Task: estimate the r2SCAN+rVV10 result for the reaction O-H* + O-SiCl3* → (O)2SiCl2* + HCl (later ligand exchange; following O-H* + SiCl4 → O-SiCl3* + HCl; the grafted Si is bonded to one O of the surface) on α-cristobalite SiO2(101) with 4.9 single silanols per nm² (1.63 nm² cell) (remark: this method missed its lab check on barriers).
Answer: activation energy Ea 1.43 eV and reverse activation energy from the adsorbed products 1.50 eV

Task: estimate the rev-vdW-DF2//r2SCAN+rVV10 result for the ligand transfer F* + Si(CH3)4 → CH3* + SiF(CH3)3, which hands CH3 to a top Li atom (originally bonded to 5 F) on LiF(100) (1.18 nm² cell) (remark: r2SCAN+rVV10 missed its lab check on barriers; a lower path may exist).
Answer: activation energy from the adsorbed state 2.93 eV, TS energy relative to separated reactants 2.69 eV and reverse activation energy from the adsorbed products 0.03 eV

Task: estimate the RPBE//r2SCAN+rVV10 result for the reaction SiH3CH3(g) → SiH2CH3* + H* (dissociative adsorption) at the two atoms of one dimer (bare Ge and bare Ge) on clean Ge(001)-2×1, strained by −1.5% in its plane (2.48 nm² cell) (remark: r2SCAN+rVV10 missed its lab check on barriers).
Answer: activation energy from the adsorbed state 0.64 eV, transition state energy with respect to the isolated reactants 0.84 eV, Ea,rev 1.57 eV and overall energy barrier (largest rise from any state to a later one) 0.84 eV

Q: What does HSE06-D3(BJ)//r2SCAN+rVV10 with a ωB97M-V cluster correction give for the reaction Si-H* + SiH(NMe2)3 → Si-NMe2* + SiH2(NMe2)2 (ligand's swap with surface hydrogen) on Si(100)-2×1 slab with the dangling bond of every dimer atom saturated by one H (simulation cell of area 1.18 nm²) (remark: not checked against measurements)?
A: The largest minimum-to-saddle energy rise is 1.19 eV, the ETS relative to the separated reactants is 0.55 eV, the reverse barrier, largest rise from a minimum to a saddle is 0.85 eV and the overall energy barrier including desorption (largest rise from any state to a subsequent one) is 1.19 eV.